Computed values

Calculations on ScInS₂ (R3m, rhombohedral) with DFT (PBEsol) yield a volume per atom of 21.6 Å^3/atom.
With DFT (PBEsol), we obtain for LuWN₃ (P2₁/m, monoclinic) (remark: doubtful) an average high-frequency dielectric constant of 8.041 and an orientationally averaged refractive index in the long-wavelength limit of 2.836.
Calculations on H₂Cl₃ (Fdd2, orthorhombic) with HSE06+D3(BJ) (remark: doubtful: it relaxed to a cell whose proportions differ from the given one's by over 8%) yield a volume per atom of 19.1 Å^3/atom.
Calculations on K₂AcSbTe₄ (P2/m, monoclinic) with DFT (PBEsol) yield a bulk modulus B of 26 GPa.
With PET-OMat-S (machine-learned potential), we obtain for NaAgLiSb (P6₃mc, hexagonal) ((0001) plane strained biaxially by -0.5%) an elastic strain energy of 0.282 meV per atom and a mean biaxial stress (tension positive) of -0.406 GPa.
With DFT-LDA, we obtain for ZnGaAlSe₃Te (P1, triclinic) a calculated energy band gap of 1.55 eV.
With PET-OMat-S (machine-learned potential), we obtain for Ga3AlN2Sb2 (Cmm2) a formation energy per atom of -0.03 eV per atom.
Calculations on Ga₄AlSbAs₄ (R3m, rhombohedral) with r²SCAN+rVV10 yield a calculated energy band gap of 0.22 eV.